Formula  Space group  System  Method  Remark  Orbital MR (B ⊥ I, Bλ = 100 T nm, three-axis average) [%]  Orbital MR (B ⊥ I, Bλ = 1000 T nm, three-axis average) [%]  Orbital Δρ/ρ (B ∥ I, three-axis average, Bℓ = 100 T nm) [%]  Orbital Δρ/ρ (B ∥ I, three-axis average, Bℓ = 1000 T nm) [%]
hexagonal SrZn₅  P6/mmm  r2SCAN-relaxed structure  r2SCAN + Boltzmann transport with a constant mean free path  not checked against measurements  2.6  59  1.0  17
Heusler Au2ZrIn  Fm-3m  r2SCAN structure  r2SCAN + spin-orbit coupling + Boltzmann transport with a constant mean free path  not checked against measurements  0.30  7.0  0.24  5.9